zinc oxide (ZnO), Al in an interstitial position (Al$_{\mathrm{i}}$), in the q = +3 charge state by r²SCAN (remark: rough, as an atom is too loosely held to be harmonic; its structure depends on the supercell's size) -> minimum principal value of the onsite force-constant tensor Φ$_{ii}$ of the aluminum atom 22.0 eV/Å², intermediate principal on-site spring constant k$_{mid}$ of aluminum 23.6 eV/Å², maximum principal value of the onsite force-constant tensor Φ$_{ii}$ of the aluminum atom 33.8 eV/Å²
rutile SnO2 [P42/mnm], Al on Sn's site, neutral, 1 unpaired electron by GGA-PBEsol (remark: sensitive to a small gap between the defect's levels) -> minimum principal value of the onsite force-constant tensor Φ$_{ii}$ of the aluminum atom 8.6 eV/Å², intermediate principal on-site spring constant k$_{mid}$ of aluminum 10.3 eV/Å², maximum principal value of the onsite force-constant tensor Φ$_{ii}$ of the aluminum atom 14.9 eV/Å²